First-principles data

Within rev-vdW-DF2, an ordered monolayer of the sulfonic acid C4H10O3S (R-SO3H → RSO3* + ½ H2, R = butyl) on bare Au(111) (4.58 molecules per nm², 1 per cell) (remark: this kind of calculation missed its lab check; such changes were mostly too negative; without the herringbone reconstruction) is found to have an overlayer-induced change in work function ΔW of -1.65 eV.
An ordered monolayer of the amine C8H19N (R-NH2 → RNH2*, R = octyl) on bare β-Mo2N(001) (3.69 molecules per nm², 2 per cell) was studied in r2SCAN+rVV10 on rev-vdW-DF2 geometries (remark: this kind of calculation missed its lab check; r2SCAN+rVV10's magnetism here may be an artefact; such changes were mostly too negative), where its overlayer-induced change in work function ΔW equals -2.12 eV.
Within BEEF-vdW on rev-vdW-DF2 geometries, an ordered monolayer of the sulfonic acid C10H5F17O3S (R-SO3H → RSO3* + ½ H2, R = 1H,1H,2H,2H-perfluorodecyl) on Al(111) (clean surface) (coverage 2.9 molecules nm⁻², 1 per surface cell) (remark: this kind of calculation missed its lab check; such changes were mostly too negative; a thicker slab binds a little more weakly) is found to have an overlayer-induced change in work function ΔW of 0.17 eV.
Within optB88-vdW on rev-vdW-DF2 geometries, an ordered monolayer of the aminosilane C8H21NSi (O-H* + R-SiMe2(NMe2) → O-SiMe2R* + HNMe2, R = butyl) on α-quartz SiO2(10-10) with 7.6 vicinal silanols per nm² (coverage 2.55 molecules nm⁻², 2 per surface cell) (remark: this kind of calculation missed its lab check; such changes were mostly too negative) is found to have a coating-induced work function change Δφ from the vacuum level shift under flat-band conditions of -1.11 eV.
An ordered monolayer of the thiol C6HF5S (R-SH → RS* + ½ H2, R = pentafluorophenyl) on bare Ni(111) (3.21 molecules per nm², 2 per cell) was studied in optB88-vdW on rev-vdW-DF2 geometries (remark: this kind of calculation missed its lab check; such changes were mostly too negative; noisy by about 0.05 eV), where its overlayer-induced change in work function ΔW equals -0.10 eV.
An ordered monolayer of the amine C10H6F17N (R-NH2 → RNH2*, R = 1H,1H,2H,2H-perfluorodecyl) on bare AlN(10-10) (2.59 molecules per nm², 2 per cell) was studied in optB88-vdW on rev-vdW-DF2 geometries (remark: this kind of calculation missed its lab check; such changes were mostly too negative; protons moved, so the layer isn't quite the equation's product), where its coating-induced work function change Δφ from the vacuum level shift under flat-band conditions equals -0.56 eV.
An ordered monolayer of the alkyne C12H5F17 (Ge-H* + R-C≡CH → Ge-CH=CHR*, R = 1H,1H,2H,2H-perfluorodecyl) on Ge(111), with one H on each top Ge atom (3.61 molecules per nm², 2 per cell) was studied in BEEF-vdW on rev-vdW-DF2 geometries (remark: this kind of calculation missed its lab check; such changes were mostly too negative), where its coating-induced work function change Δφ from the vacuum level shift under flat-band conditions equals 0.80 eV.
Within r2SCAN+rVV10 on rev-vdW-DF2 geometries, an ordered monolayer of C6H6O (R-OH → RO* + ½ H2, R = phenyl) on Cu(100) (clean surface) (coverage 3.94 molecules nm⁻², 2 per surface cell) (remark: this kind of calculation missed its lab check; such changes were mostly too negative) is found to have an overlayer-induced change in work function ΔW of -0.55 eV.
An ordered monolayer of the carboxylic acid C12H24O2 (R-COOH → RCOO* + ½ H2, R = undecyl) on Pt(111) (clean surface) (coverage 5 molecules nm⁻², 1 per surface cell) was studied in optB88-vdW on rev-vdW-DF2 geometries (remark: this kind of calculation missed its lab check; such changes were mostly too negative; noisy by about 0.05 eV), where its overlayer-induced change in work function ΔW equals -2.09 eV.
Within r2SCAN+rVV10 on rev-vdW-DF2 geometries, an ordered monolayer of the amine C8H19N (R-NH2 → RNH2*, R = octyl) on bare wurtzite ZnO(10-10) (4.47 molecules per nm², 3 per cell) (remark: this kind of calculation missed its lab check; such changes were mostly too negative) is found to have a coating-induced work function change Δφ from the vacuum level shift under flat-band conditions of -2.59 eV.
An ordered monolayer of the carboxylic acid C13H10O2 (R-COOH → RCOO* + H*, R = biphenyl-4-yl, H* on a surface anion) on pristine GaN(101̄0) (coverage 3.04 molecules nm⁻², 1 per surface cell) was studied in rev-vdW-DF2 (remark: this kind of calculation missed its lab check; such changes were mostly too negative), where its coating-induced work function change Δφ from the vacuum level shift under flat-band conditions equals -1.52 eV.
Within r2SCAN+rVV10 on rev-vdW-DF2 geometries, an ordered monolayer of the amine C4H11N (R-NH2 → RNH2*, R = butyl) on Ta(110) (clean surface) (coverage 4.35 molecules nm⁻², 1 per surface cell) (remark: this kind of calculation missed its lab check; such changes were mostly too negative) is found to have an overlayer-induced change in work function ΔW of -2.95 eV.
Within rev-vdW-DF2, an ordered monolayer of the thiol C11H22S (R-SH → RS* + H*, R = undec-10-enyl, H* on a surface anion) on clean rutile SnO₂(110) (coverage 3.11 molecules nm⁻², 2 per surface cell) (remark: this kind of calculation missed its lab check; sensitive to the slab's thickness; such changes were mostly too negative) is found to have a coating-induced work function change Δφ from the vacuum level shift under flat-band conditions of -1.21 eV.
Within optB88-vdW on rev-vdW-DF2 geometries, an ordered monolayer of the amine C18H39N (R-NH2 → RNH2*, R = octadecyl) on Ag(111) (clean surface) (coverage 5.56 molecules nm⁻², 2 per surface cell) (remark: this kind of calculation missed its lab check; such changes were mostly too negative; noisy by about 0.05 eV; not every molecule is bonded to the surface) is found to have an overlayer-induced change in work function ΔW of -1.84 eV.
An ordered monolayer of the phosphonic acid C6H6F9O3P (R-PO(OH)2 → RPO3H* + ½ H2, R = 1H,1H,2H,2H-perfluorohexyl) on Ir(111) (clean surface) (coverage 2.24 molecules nm⁻², 1 per surface cell) was studied in rev-vdW-DF2 (remark: this kind of calculation missed its lab check; such changes were mostly too negative), where its overlayer-induced change in work function ΔW equals -0.90 eV.
Within rev-vdW-DF2, an ordered monolayer of the carboxylic acid C7H5F9O2 (R-COOH → RCOO* + ½ H2, R = 1H,1H,2H,2H-perfluorohexyl) on Rh(111) (clean surface) (coverage 3.22 molecules nm⁻², 2 per surface cell) (remark: this kind of calculation missed its lab check; such changes were mostly too negative) is found to have an overlayer-induced change in work function ΔW of 0.53 eV.
An ordered monolayer of the thiol C6HF5S (R-SH → RS* + ½ H2, R = pentafluorophenyl) on W(110) (clean surface) (coverage 2.83 molecules nm⁻², 1 per surface cell) was studied in rev-vdW-DF2 (remark: this kind of calculation missed its lab check; such changes were mostly too negative; a packing with broken molecules is lower, so the layer may not last), where its overlayer-induced change in work function ΔW equals -0.13 eV.
An ordered monolayer of the sulfonic acid C4H10O3S (R-SO3H → RSO3* + ½ H2, R = butyl) on pristine TiN(100) (coverage 4.48 molecules nm⁻², 2 per surface cell) was studied in BEEF-vdW on rev-vdW-DF2 geometries (remark: this kind of calculation missed its lab check; such changes were mostly too negative), where its overlayer-induced change in work function ΔW equals 1.17 eV.
Within rev-vdW-DF2, an ordered monolayer of the phosphonic acid C4H11O3P (R-PO(OH)2 → RPO3H* + ½ H2, R = butyl) on Ta-terminated (0001) face of θ-TaN (coverage 3.84 molecules nm⁻², 2 per surface cell) (remark: this kind of calculation missed its lab check; such changes were mostly too negative; a head's P has sunk onto the metal, so it's no plain phosphonate; a proton has passed between the heads, so the equation gives their average form) is found to have an overlayer-induced change in work function ΔW of -2.13 eV.
Within rev-vdW-DF2, an ordered monolayer of the carboxylic acid C13H26O2 (R-COOH → RCOO* + H*, R = dodecyl, H* on a surface anion) on uncoated hexagonal La₂O₃ (0001) (coverage 3.74 molecules nm⁻², 2 per surface cell) (remark: this kind of calculation missed its lab check; such changes were mostly too negative; includes a rearrangement of the surface) is found to have a coating-induced work function change Δφ from the vacuum level shift under flat-band conditions of -0.98 eV.
An ordered monolayer of the thiol C18H38S (R-SH → RS* + H*, R = octadecyl, H* on a surface anion) on bare rutile GeO2(110) (4.2 molecules per nm², 3 per cell) was studied in optB88-vdW on rev-vdW-DF2 geometries (remark: this kind of calculation missed its lab check; sensitive to the slab's thickness; such changes were mostly too negative; not every molecule is bonded to the surface; protons moved, so the layer isn't quite the equation's product), where its coating-induced work function change Δφ from the vacuum level shift under flat-band conditions equals -1.54 eV.
Within BEEF-vdW on rev-vdW-DF2 geometries, an ordered monolayer of the alcohol C10H5F17O (R-OH → RO* + ½ H2, R = 1H,1H,2H,2H-perfluorodecyl) on pristine RuAl(110) (coverage 3.19 molecules nm⁻², 2 per surface cell) (remark: this kind of calculation missed its lab check; r2SCAN+rVV10's magnetism here may be an artefact; such changes were mostly too negative) is found to have an overlayer-induced change in work function ΔW of -0.04 eV.
An ordered monolayer of the sulfonic acid C10H5F17O3S (R-SO3H → RSO3* + ½ H2, R = 1H,1H,2H,2H-perfluorodecyl) on Ru(0001) (clean surface) (coverage 2.65 molecules nm⁻², 1 per surface cell) was studied in rev-vdW-DF2 (remark: this kind of calculation missed its lab check; such changes were mostly too negative), where its overlayer-induced change in work function ΔW equals -0.79 eV.
An ordered monolayer of the sulfonic acid C10H5F17O3S (R-SO3H → RSO3* + H*, R = 1H,1H,2H,2H-perfluorodecyl, H* on a surface anion) on clean rutile TiO₂(110) (coverage 2.09 molecules nm⁻², 2 per surface cell) was studied in BEEF-vdW on rev-vdW-DF2 geometries (remark: this kind of calculation missed its lab check; sensitive to the slab's thickness; such changes were mostly too negative), where its coating-induced work function change Δφ from the vacuum level shift under flat-band conditions equals 0.00 eV.
Within r2SCAN+rVV10 on rev-vdW-DF2 geometries, an ordered monolayer of the alkyne C20H38 (C-H* + R-C≡CH → C-CH=CHR*, R = octadecyl) on diamond(111) surface whose top C atoms each carry one H (coverage 4.56 molecules nm⁻², 1 per surface cell) (remark: this kind of calculation missed its lab check; such changes were mostly too negative) is found to have a coating-induced work function change Δφ from the vacuum level shift under flat-band conditions of -0.46 eV.
An ordered monolayer of the alcohol C10H5F17O (R-OH → RO* + ½ H2, R = 1H,1H,2H,2H-perfluorodecyl) on bare Mo(110) (3.58 molecules per nm², 1 per cell) was studied in r2SCAN+rVV10 on rev-vdW-DF2 geometries (remark: this kind of calculation missed its lab check; such changes were mostly too negative), where its overlayer-induced change in work function ΔW equals 0.19 eV.
An ordered monolayer of the amine C12H27N (R-NH2 → RNH2*, R = dodecyl) on Ti(0001) (clean surface) (coverage 5.39 molecules nm⁻², 2 per surface cell) was studied in optB88-vdW on rev-vdW-DF2 geometries (remark: this kind of calculation missed its lab check; r2SCAN+rVV10's magnetism here may be an artefact; such changes were mostly too negative; noisy by about 0.05 eV; without spin, though the layer may be magnetic; its size may be too small, as electrons may leak into the layer), where its overlayer-induced change in work function ΔW equals -2.91 eV.
Within rev-vdW-DF2, an ordered monolayer of the thiol C6H5F9S (R-SH → RS* + H*, R = 1H,1H,2H,2H-perfluorohexyl, H* on a surface anion) on bare m-ZrO₂(1̄11) surface (coverage 3.38 molecules nm⁻², 3 per surface cell) (remark: this kind of calculation missed its lab check; such changes were mostly too negative; protons moved, so the layer isn't quite the equation's product) is found to have a coating-induced work function change Δφ from the vacuum level shift under flat-band conditions of 0.14 eV.
Within rev-vdW-DF2, an ordered monolayer of the phosphonic acid C6H2F5O3P (R-PO(OH)2 → RPO3H* + H*, R = pentafluorophenyl, H* on a surface anion) on bare (0001)-oriented α-Al₂O₃ substrate (coverage 3.41 molecules nm⁻², 2 per surface cell) (remark: this kind of calculation missed its lab check; such changes were mostly too negative; protons moved, so the layer isn't quite the equation's product; includes a rearrangement of the surface) is found to have a coating-induced work function change Δφ from the vacuum level shift under flat-band conditions of 1.30 eV.
Within optB88-vdW on rev-vdW-DF2 geometries, an ordered monolayer of the phosphonic acid C10H6F17O3P (R-PO(OH)2 → RPO3H* + H*, R = 1H,1H,2H,2H-perfluorodecyl, H* on a surface anion) on adsorbate-free β-phase Ga₂O₃(010) (coverage 1.46 molecules nm⁻², 1 per surface cell) (remark: this kind of calculation missed its lab check; such changes were mostly too negative; protons moved, so the layer isn't quite the equation's product) is found to have a coating-induced work function change Δφ from the vacuum level shift under flat-band conditions of -0.33 eV.